{"compound": "barium scandium sulfide BaSc2S3", "space_group": "P-3m1", "method": "r²SCAN", "minimum Sc–S interatomic distance [angstrom]": 2.62, "minimum Ba–S interatomic distance [angstrom]": 3.10}
{"compound": "strontium rhodium zinc nitride Sr2RhZnN", "space_group": "P4/mmm", "method": "r²SCAN", "minimum Rh–N interatomic distance [angstrom]": 1.90, "minimum Sr–N interatomic distance [angstrom]": 2.69, "minimum Sr–Zn interatomic distance [angstrom]": 3.29}
{"compound": "praseodymium cobalt boride Pr2Co5B2", "space_group": "Cmcm", "method": "r²SCAN", "minimum Co–B interatomic distance [angstrom]": 2.01, "NN Co–Co separation [angstrom]": 2.54, "minimum Pr–Co interatomic distance [angstrom]": 2.90}
{"compound": "strontium platinum bismuth antimonide Sr2Pt4Bi3Sb", "space_group": "P-4m2", "method": "r²SCAN+rVV10", "minimum Pt–Bi interatomic distance [angstrom]": 2.70, "minimum Pt–Sb interatomic distance [angstrom]": 2.73, "minimum Sr–Pt interatomic distance [angstrom]": 3.50}
{"compound": "chromium rhodium tin oxide CrRhSnO6", "space_group": "P42nm", "method": "r²SCAN+U", "minimum Cr–O interatomic distance [angstrom]": 1.93, "minimum Rh–O interatomic distance [angstrom]": 1.95, "minimum Sn–O interatomic distance [angstrom]": 2.03}
{"compound": "C12H19Cl3O2", "space_group": "P21", "method": "r²SCAN+rVV10", "minimum C–H interatomic distance [angstrom]": 1.09, "minimum C–O interatomic distance [angstrom]": 1.20, "NN C–C separation [angstrom]": 1.51, "minimum C–Cl interatomic distance [angstrom]": 1.77}
{"compound": "rubidium potassium thallium iodide RbK2TlI4", "space_group": "P2/m", "method": "r²SCAN+rVV10", "minimum K–I interatomic distance [angstrom]": 3.48, "minimum Tl–I interatomic distance [angstrom]": 3.53, "minimum Rb–I interatomic distance [angstrom]": 3.59}
{"compound": "Co5B2P", "space_group": "I4/mcm", "method": "r²SCAN", "NN B–B separation [angstrom]": 1.88, "minimum Co–B interatomic distance [angstrom]": 2.10, "minimum Co–P interatomic distance [angstrom]": 2.31}
{"compound": "intermetallic ScNbFe4", "space_group": "F-43m", "method": "r²SCAN", "NN Fe–Fe separation [angstrom]": 2.46, "minimum Nb–Fe interatomic distance [angstrom]": 2.89, "minimum Sc–Fe interatomic distance [angstrom]": 2.89}
{"compound": "RbNa2BS3", "space_group": "Pmmn", "method": "r²SCAN+rVV10", "minimum B–S interatomic distance [angstrom]": 1.81, "minimum Na–S interatomic distance [angstrom]": 2.74, "minimum Rb–S interatomic distance [angstrom]": 3.45}
{"compound": "Ti2Nb4C3Sb3", "space_group": "C2/c", "method": "r²SCAN", "minimum Ti–C interatomic distance [angstrom]": 2.17, "minimum Nb–C interatomic distance [angstrom]": 2.21, "minimum Ti–Sb interatomic distance [angstrom]": 2.86}
{"compound": "intermetallic NiPdBi2", "space_group": "P-3m1", "method": "r²SCAN", "minimum Ni–Bi interatomic distance [angstrom]": 2.73, "minimum Ni–Pd interatomic distance [angstrom]": 2.76}
{"compound": "lanthanum palladium zinc silicide La2Pd3ZnSi4", "space_group": "P-4m2", "method": "r²SCAN", "minimum Pd–Si interatomic distance [angstrom]": 2.45, "minimum Zn–Si interatomic distance [angstrom]": 2.53, "minimum La–Si interatomic distance [angstrom]": 3.24}
{"compound": "C10H8N4O2", "space_group": "P-1", "method": "r²SCAN+rVV10", "minimum C–H interatomic distance [angstrom]": 1.08, "minimum O–N interatomic distance [angstrom]": 1.25, "minimum C–N interatomic distance [angstrom]": 1.32}
{"compound": "Ni14SiP", "space_group": "P4/mmm", "method": "r²SCAN", "NN Ni–Ni separation [angstrom]": 2.43, "minimum Ni–P interatomic distance [angstrom]": 2.43, "minimum Ni–Si interatomic distance [angstrom]": 2.44}
{"compound": "sodium calcium neptunium chloride Na2CaNpCl8", "space_group": "P2/m", "method": "r²SCAN+rVV10", "minimum Np–Cl interatomic distance [angstrom]": 2.59, "minimum Ca–Cl interatomic distance [angstrom]": 2.61, "minimum Na–Cl interatomic distance [angstrom]": 2.66}